{"formula": "Sn₂Pb₃SeTe₄", "sg": "I4/mmm", "xc": "HSE06", "calculated band gap [eV]": 0.4}
{"formula": "D019 SnTi₃", "sg": "P6₃/mmc", "case": "substitutional Au impurity at the Sn site, 1 out of 6", "xc": "HSE06", "density of states within about 0.4 eV of the Fermi level [states/eV per atom]": 0.666}
{"formula": "γ-copper molybdate", "sg": "P-1", "case": "substitutional N impurity at the O site (site 6 of 12), 1 out of 24", "xc": "evGW0@r2SCAN", "calculated gap between filled and empty levels [eV]": 1.385}
{"formula": "CuPdSr₃", "case": "(010) surface slab, thickness t ≈ 8 Å (ordered-cell indices), Ca substitution at the outermost Sr sites", "xc": "HSE06", "work function [eV]": 2.9}
{"formula": "Cu₆Ba₂P₃", "sg": "P-62m", "case": "(10-10) slab, film thickness 13.3 Å", "xc": "SevenNet-0 (machine-learned potential)", "surface energy [J/m²]": 0.4}
{"formula": "Al₂CuSc₃", "sg": "P4/mmm", "xc": "r2SCAN", "lattice constant a [Å]": 3.231, "lattice constant c [Å]": 10.68, "density [g/cm³]": 3.759, "mean distance to the nearest neighbour [Å]": 2.871, "shortest distance between two atoms [Å]": 2.794}
{"formula": "Zn₆TiZr₅", "sg": "Cmmm", "case": "neutral vacant Zn site (next to 1 Ti, 6 Zn and 7 Zr), 36-atom cell, μi = μi(pure element)", "xc": "LDA", "remark": "doubtful: it includes the strain energy of another functional's geometry", "formation energy [eV]": 2.0}
{"formula": "NiZrGe", "sg": "P4/nmm", "case": "(0 0 1) slab, film thickness 12.8 Å", "xc": "PBEsol", "density of states within about 0.2 eV of the Fermi level [states/eV per atom]": 0.475}